Simulation summary

Compound  Space group  Case  Theory  Remark  Result
CoCp(CO)2 adsorbed on Si-terminated CoSi2(111) precovered with 8.1 Cl per nm²  -  A = 1.49 nm²  rev-vdW-DF2  this method missed its lab check on clean surfaces; the surface itself rearranges  chemisorption or physisorption energy (negative if bound) -0.47 eV
AuAl2  Fm-3m  P migration by the interstitial mechanism, at rest P takes a site of Au and pushes that atom out, under 1 bar of P2, as if the solution stayed dilute and no compound formed  RPBE + harmonic transition-state theory on rescaled r2SCAN geometries and vibrations  not checked against measurements; the lowest interstitial has a host atom off its site, which may take a high barrier to reach; in the undisturbed crystal it would dissolve less, bind to vacancies more strongly and perhaps move faster; reaching this path from the most stable site may cost more  log10 permeability in atoms/(m·s) at 100 °C -9.1; log10 permeability in atoms/(m·s) at 400 °C 3.2; log10 permeability in atoms/(m·s) at 800 °C 8.9
dissociation of adsorbed CH3CH2I into adsorbed C2H5 and I on F-precovered Mo(110) (10.7 F atoms per nm²)  -  A = 1.12 nm²  harmonic transition-state theory on optB88-vdW//rev-vdW-DF2  the same calculation in rev-vdW-DF2 missed its lab check on clean surfaces' barriers; the layer has a lower arrangement that the search missed; the layer rearranges into a higher form than its reference, and a lower one may exist; further bonds break past the saddle  log10 of the rate constant of the forward reaction in s⁻¹ at 200 °C 11.1; log10 of the rate constant of the forward reaction in s⁻¹ at 300 °C 11.4; log10 of the rate constant of the forward reaction in s⁻¹ at 400 °C 11.6
Hf0.5Zr0.5O2 (orthorhombic, (100) orientation) on SiO2 (amorphous)  -  Hf atom (bonded to 6 O at 2.04 to 2.21 Å; 2.1 Å from the defect's centre; 4.0 Å into the orthorhombic Hf0.5Zr0.5O2 from the interface) at an O vacancy (charge 0; 4.5 Å into the orthorhombic Hf0.5Zr0.5O2 from the interface) in a stack  HSE06 hybrid DFT  one small model of the interface; the alloy is an ordered stand-in  Hf IAO charge (ground state) 1.32 e
Ga7AlAs8  F-43m  Fe on Al's site, an ordered alloy  r2SCAN with HSE06 band edges  such peaks were too low in GaN; this method missed its lab check on levels  photoluminescence peak energy for radiative recombination of a conduction-band electron with the defect in charge state 0 0.67 eV
ligand-exchange pathway from W(CH3)F5 + Al(CH3)3 to W(CH3)2F4 + Al(CH3)2F in the gas phase  -  -  PW6B95-D3(BJ)//ωB97X-D3(BJ)  not checked against measurements  heat of reaction ΔH at 298 K -82.5 kJ/mol
am-Al2O3 with 7.2 F per nm² of surface  -  ligand transfer F* + Ga(CH3)3 → CH3* + GaF(CH3)2, which hands CH3 to a top Al atom (originally bonded to 2 O and 2 F), cell area 1.11 nm²  r2SCAN+rVV10  one patch of a glass that a learned potential made; the surface is metastable, as it has a lower form  new C–Al bond length in the product 1.92 Å
yttrium adatom on gold (100)  -  -  RPBE  the same calculation in r2SCAN+rVV10 missed its lab check on metal adatoms; the adatom is metastable, as it's lower once it enters or rearranges the surface  adatom adsorption energy E_ads (gas-phase atom as zero, negative if bound) -4.732 eV
rock salt-type AlN:Y (16.7% of cations)  -  unstressed, disorder represented by a single Al40Y8N48 quasirandom cell  HSE06 on r2SCAN+rVV10 geometries  not checked against measurements  VBO vs. wurtzite phase, anion-site alignment 1.04 eV; CBM relative to wurtzite CBM (aligned at the anions) -0.21 eV
an O vacancy near the interface of Hf0.5Zr0.5O2/SiO2 on Si(001)  -  3.6 Å into the amorphous Hf0.5Zr0.5O2 from interface 2, the first interface of SiO2 with Hf0.5Zr0.5O2, at a site bonded to 1 Hf + 3 Zr  HISS  one site in one model; one charge is only metastable; the glass itself may hold the carrier; the defect moves or rebonds away from this site; a nearby site is lower; a lower state of another sort isn't counted; not converged with the cell's size; a lower structure may be missing; the same calculation in HSE06 missed its lab check  (+2/+1) charge transition level above the Si VBM 1.81 eV
O vacancy with added N near the interface of monoclinic HfO2(001) on amorphous SiO2  -  0.8 Å from interface 2 in m-HfO2  TASK  one site in one model; includes a wider rearrangement of the stack; the same calculation in HSE06 missed its lab check  E(+3/+2) − E_v, m-HfO2 1.16 eV; E(+2/+1) − E_v, m-HfO2 1.68 eV
bulk solid InF3  R-3c  etch reaction InF3(s) + 2 CH3SH(g) → InF(SCH3)2(g) + 2 HF(g)  HSE06-D3(BJ)//r2SCAN+rVV10  only r2SCAN+rVV10 has a lab check's verdict  overall ΔE per removed atom 2.30 eV